Computed values

## YLuO3 [P3m1, No. 156], on the lattice of LaLuO3
PBE results
mean distance from the Y site to its 7 nearest neighbours: 2.445 Å

## ordered HgS0.5Se0.5 [Cm, No. 8]
PET-OMat-S (machine-learned potential) results
lowest optical phonon at the zone centre (negative if imaginary): 21.61 cm⁻¹

## KLaNBr [R3m, No. 160], +1.6% biaxial strain in the (11-20) plane
PET-OMat-S+D3(BJ) (machine-learned potential) results
volume: 25.4 Å³/atom

## CoNi3B2 [Fmm2, No. 42], +2% uniaxial strain along [001], other dimensions held
PBEsol results
calculated band gap: 0.00 eV